Calculated properties

Q: What does DFT (r2SCAN) give for Ba5Hf4O13 (I4/mmm) (+1% uniaxial strain along [001])?
A: The average lateral strain is -0.201 %.

Q: What does DFT (r2SCAN) give for AgCu (P4/mmm) (uniaxial strain ∥ [110]: -0.75%)?
A: The average lateral strain is 0.293 %.

Task: estimate the hybrid DFT (HSE06) result for AlGeTaO6 (P42nm) (uniaxial strain ∥ [001]: +1%).
Answer: average lateral strain -0.302 %

Task: estimate the DFT (r2SCAN) result for Sn3SeTe2 (I4/mmm) (+1% uniaxial strain along [001]).
Answer: average lateral strain -0.060 %

Task: estimate the r²SCAN+D3(BJ) result for YHCl2 (P63/mmc) (-0.5% uniaxial strain along [1-100]).
Answer: average lateral strain 0.106 %

Q: What does r²SCAN+D3(BJ) give for Sn4SSe6Te (P3m1) (uniaxial strain ∥ [11-20]: +3%)?
A: The average lateral strain is -0.950 %.

Task: estimate the DFT (PBEsol) result for HfTiCoIn (P4mm) (+2% uniaxial strain along [110]).
Answer: average lateral strain -0.846 %

Task: estimate the hybrid DFT (HSE06) result for CdZrN2 (I41/amd) (uniaxial strain ∥ [001]: +1.5%).
Answer: average lateral strain -0.394 %

Q: What does r²SCAN+D3(BJ) give for A7 phosphorus (uniaxial strain ∥ [1-100]: +0.5%)?
A: The average lateral strain is -0.154 %.

Task: estimate the DFT (PBEsol) result for Ce2AsCl2I (P4mm) (+3% uniaxial strain along [001]).
Answer: average lateral strain -0.801 %

Task: estimate the hybrid DFT (HSE06) result for TiSn3S7Se (R3m) (-1% uniaxial strain along [0001]).
Answer: average lateral strain 0.210 %

Q: What does hybrid DFT (HSE06) give for Ga2TeSe4 (I4/m) (uniaxial strain ∥ [001]: +2%)?
A: The average lateral strain is -0.306 %.

Q: What does DFT (r2SCAN) give for V2Ta3Nb2C7 (R3m) (uniaxial strain ∥ [0001]: +1.6%)?
A: The average lateral strain is -0.406 %.

Q: What does DFT (r2SCAN) give for AgInSe2 (silver indium selenide) (R-3m) (uniaxial strain ∥ [11-20]: +2%)?
A: The average lateral strain is -0.598 %.

Q: What does DFT (r2SCAN) give for NbCrN (P4/nmm) (+0.5% uniaxial strain along [110])?
A: The average lateral strain is -0.095 %.

Q: What does DFT (r2SCAN) give for Zr2Mo2CrC5 (R3m) (uniaxial strain ∥ [0001]: +1%)?
A: The average lateral strain is -0.246 %.

Task: estimate the DFT (PBEsol) result for Mn2RuAuSb2 (P-4m2) (uniaxial strain ∥ [110]: +3%).
Answer: average lateral strain -1.228 %

Q: What does hybrid DFT (HSE06) give for CaAg2GeS4 (I-42m) (-0.5% uniaxial strain along [001])?
A: The average lateral strain is 0.118 %.

Q: What does hybrid DFT (HSE06) give for LN-type zinc metastannate (uniaxial strain ∥ [1-100]: +2.4%)?
A: The average lateral strain is -0.768 %.

Task: estimate the DFT (r2SCAN) result for Zr3Au2In (P4/mmm) (uniaxial strain ∥ [001]: +2%).
Answer: average lateral strain -0.942 %

Q: What does DFT (r2SCAN) give for Sc6RuTe2 (P-62m) (-2.25% uniaxial strain along [1-100])?
A: The average lateral strain is 1.110 %.

Task: estimate the hybrid DFT (HSE06) result for MgTiF6 (magnesium hexafluorotitanate) (P-31c) (uniaxial strain ∥ [0001]: -1.5%).
Answer: average lateral strain 0.266 %

Q: What does DFT (PBEsol) give for Ir3Co (I4/mmm) (uniaxial strain ∥ [001]: +2%)?
A: The average lateral strain is -0.581 %.

Task: estimate the r²SCAN+rVV10 result for graphite (carbon) (P63/mmc) (uniaxial strain ∥ [1-100]: -0.75%).
Answer: average lateral strain 0.030 %

Q: What does DFT (r2SCAN) give for CoIn3 (P42/mnm) (uniaxial strain ∥ [110]: +1.5%)?
A: The average lateral strain is -0.435 %.

Task: estimate the hybrid DFT (HSE06) result for InAl6P7 (R3m) (uniaxial strain ∥ [11-20]: -2%).
Answer: average lateral strain 0.499 %

Q: What does hybrid DFT (HSE06) give for BaSn2Te3 (P-3m1) (uniaxial strain ∥ [0001]: +2.4%)?
A: The average lateral strain is -0.846 %.

Task: estimate the DFT (PBEsol) result for wurtzite MgSe (P63mc) (-0.75% uniaxial strain along [1-100]).
Answer: average lateral strain 0.277 %

Task: estimate the DFT (r2SCAN) result for V5Ge3 (P63/mcm) (uniaxial strain ∥ [1-100]: -1%) (remark: doubtful).
Answer: average lateral strain 0.255 %

Task: estimate the r²SCAN+rVV10 result for GeBi2Te4 (R-3m) (uniaxial strain ∥ [11-20]: -2.4%).
Answer: average lateral strain 0.755 %

Q: What does hybrid DFT (HSE06) give for Ga2Al5P7 (R3m) (+1% uniaxial strain along [11-20])?
A: The average lateral strain is -0.275 %.

Task: estimate the DFT (PBEsol) result for O3-NaCoO2 (R-3m) (-1% uniaxial strain along [1-100]).
Answer: average lateral strain 0.261 %